Simulation summary

Within MACE-MPA-0+D3(BJ) (machine-learned potential), a neutral Cl vacancy (10-fold site) in rhombohedral KLaCl4 (space group R-3m) (24-atom cell, μ_i = μ_i(pure element)) is found to have a formation energy E_f of 3.6 eV.
The neutral Te self-interstitial in monoclinic Hf2SSeTe2 (space group Cm) (36-atom cell, μ_i = μ_i(pure element)) was studied in LDA (remark: doubtful: it includes the strain energy of another functional's geometry), where its formation energy E_f equals 1.8 eV.